First-principles data

Zr2Ti2Se7S in Cm, #8; HSE06+D3(BJ) (remark: doubtful: the cell and its end members may not have kept one structure); ΔH_mix relative to ZrTiS4 (P2/m) and ZrTiSe4 (P2/m) 2.449 meV/atom
Zr-Au-In compound ZrAuIn in P63mc, #186; rev-vdW-DF2; DOS near EF (about ±0.2 eV) 0.306 states/eV per atom
Mn-Os-Al compound MnOsAl in P4/nmm, #129, +2% axial strain in the [100] direction; HSE06; calculated bandgap energy 0.0 eV
Gd-Mn-Ni compound Gd2MnNi2 in Immm, #71; MS-B86bl; total magnetic moment per atom 2.3 μB/atom